C14H12ClN5 in P-1 by r²SCAN+rVV10 => average C Bader charge 0.31 e, average H Bader charge 0.20 e, average N Bader charge -1.30 e, average Cl Bader charge -0.26 e
MnSiO3 (manganese(II) metasilicate) in I41/a by r²SCAN+U => average Mn Bader charge 1.58 e, average Si Bader charge 3.32 e, average O Bader charge -1.63 e
Sr4AmTi5O15 in C2/m by r²SCAN+U => average Sr Bader charge 1.63 e, average Am Bader charge 1.82 e, average Ti Bader charge 2.36 e, average O Bader charge -1.34 e
GeO2N in P2/m by r²SCAN+rVV10 => average Ge Bader charge 2.53 e, average O Bader charge -1.26 e, average N Bader charge 0.00 e
NiFe3Sb2(PO4)6 in R3 by r²SCAN+U => average Ni Bader charge 1.47 e, average Fe Bader charge 2.06 e, average Sb Bader charge 2.27 e, average P Bader charge 3.89 e, average O Bader charge -1.48 e
Nb3Rh3Pt2 in Pmmm by r²SCAN => average Nb Bader charge 1.25 e, average Rh Bader charge -0.52 e, average Pt Bader charge -1.10 e
NiCo3Se4 in P-43m by r²SCAN => average Ni Bader charge 0.28 e, average Co Bader charge 0.68 e, average Se Bader charge -0.58 e
UTe4Br5 in P-1 by r²SCAN+rVV10 => average U Bader charge 2.21 e, average Te Bader charge 0.19 e, average Br Bader charge -0.59 e
Ba3Ce2O6 in C2/m by r²SCAN+U => average Ba Bader charge 1.52 e, average Ce Bader charge 1.96 e, average O Bader charge -1.41 e
Rb2Mg2InCl7 in I4/mmm by r²SCAN+rVV10 => average Rb Bader charge 0.87 e, average Mg Bader charge 1.74 e, average In Bader charge 0.84 e, average Cl Bader charge -0.87 e
URhAl in P-62m by r²SCAN => average U Bader charge 1.29 e, average Rh Bader charge -2.43 e, average Al Bader charge 1.14 e
GeAs (germanium monoarsenide) in R-3m by r²SCAN+rVV10 => average Ge Bader charge 0.33 e, average As Bader charge -0.33 e
Mo5Rh6Pd in Immm by r²SCAN => average Mo Bader charge 0.75 e, average Rh Bader charge -0.56 e, average Pd Bader charge -0.37 e
Rh2IrZn in Cm by r²SCAN => average Rh Bader charge -0.11 e, average Ir Bader charge -0.31 e, average Zn Bader charge 0.53 e
YBi3Se6 in P21/m by r²SCAN+rVV10 => average Y Bader charge 1.96 e, average Bi Bader charge 1.14 e, average Se Bader charge -0.90 e
TlCu2SnCl8 in P-1 by r²SCAN+U+rVV10 => average Tl Bader charge 0.80 e, average Cu Bader charge 0.83 e, average Sn Bader charge 2.12 e, average Cl Bader charge -0.57 e